Calculated properties

formula, functional, remark, result
glassy NbLaOx (Nb:La = 84:16), r2SCAN+rVV10, a learned potential made the glass, cation coordination number (mean) 5.933; average bond length 2.073 Å; formation energy E_f -2.998 eV/atom
"glassy Al-Si-O-N (cation ratio Al:Si = 61:39, N/(N+O) = 0.14)", r²SCAN, a learned potential made the glass, energy of formation -2.730 eV/atom
"glassy Hf-Si-O-N (cation ratio Hf:Si = 50:50, N/(N+O) = 0.5)", r2SCAN+rVV10, a learned potential made the glass, electronic dielectric constant εel 4.55; static relative permittivity 15.2
"melt-quenched amorphous Fe–Zr–B (61 at.% Fe, 8 at.% Zr and 31 at.% B)", r²SCAN, a learned potential made the glass, mass density 7.05 g cm⁻³